HfBr4 adsorbate on TiN(111) capped with a saturated NH layer in place of the next N layer, molecularly adsorbed at 1.08 per nm² by r2SCAN+rVV10 (remark: an idealized termination) → closest bonding distance of adsorbate Hf to surface N 2.26 Å, length of the shortest N-H···Br H-bond, measured from the surface H atom to the acceptor 2.14 Å, largest change in d(Br–Hf) from the free to the adsorbed molecule 0.277 Å
Hf(N(CH3)2)2(NH) adsorbed on Hf/N-terminated HfN(100) by rev-vdW-DF2 (remark: the program warned about an electronic state) → shortest interfacial Hf–N bond, adsorbate Hf to surface N 2.08 Å, minimum Hf-Hf bond length between adsorbate and surface 3.08 Å, shortest interfacial N–Hf bond, adsorbate N to surface Hf 2.13 Å, longest Hf–N bond in the adsorbed species 2.25 Å, longest C–N bond in the adsorbed species 1.48 Å
HfF4 adsorbed on β-Si3N4(0001) with 6.0 NH2 and 6.0 NH per nm², coverage 0.67 per nm², intact by r2SCAN+rVV10 → closest bonding distance of adsorbate Hf to surface N 2.25 Å, length of the shortest N-H···F H-bond, measured from the surface H atom to the acceptor 2.13 Å, largest change in d(Hf–F) from the free to the adsorbed molecule 0.079 Å